DFT results

We ran r2SCAN+rVV10 with HSE06 band edges on a defect chalcopyrite ZnAl2Se4 (100)/orthorhombic KNbO3 (100) junction and found that its valence offset (film less substrate) is -1.53 eV and its conduction offset (film less substrate) is -1.59 eV. We ran r2SCAN on AlP (110) contacted by CoSi2 and found that its interface energy is 1.51 J/m². We ran r2SCAN+rVV10 on a film of tetragonal Mo3B2 (201) on orthorhombic Ag2SeO4 (011) and found that its shortest distance across is 1.97 Å and its interface dipole is -0.347 eV. When an orthorhombic Sr2Si (001)/orthorhombic AlInN2 (010) [wurtzite (10-10)] junction, coincidence cell 2 is calculated with r2SCAN+rVV10 with HSE06 band edges, the valence offset (film less substrate) is 1.60 eV and the conduction offset (film less substrate) is -0.120 eV. When an orthorhombic CaZrO3 (010)/cubic Si (110) junction is calculated with r2SCAN+rVV10 with HSE06 band edges, the valence offset (film less substrate) is -3.72 eV and the conduction offset (film less substrate) is 0.802 eV. When R3m GeTe(11-20) on P-31m InSiTe3(0001) is calculated with r2SCAN+rVV10, the work of separation is 0.264 J/m², the shortest distance across is 3.54 Å and the interface dipole is -0.00112 eV. When a film of tetragonal AlGaAs2 (100) [zincblende (110)] on tetragonal CuGaSe2 (110) is calculated with r2SCAN+rVV10, the work of separation is 1.55 J/m², the shortest distance across is 2.33 Å and the interface dipole is -0.0418 eV. We ran r2SCAN+rVV10 with HSE06 band edges on an orthorhombic Ag2O3 (010)/cubic GaSb (110) junction and found that its valence offset (film less substrate) is -1.33 eV and its conduction offset (film less substrate) is -0.241 eV.